Calculated properties

Compound; Symmetry; Functional; Electrons per atom (filled shells, N 2p); Band centre from the valence band top (filled shells, N 2p) [eV]
C5H3N3O2; P2_1/c; r²SCAN+rVV10; 3.5; -4.67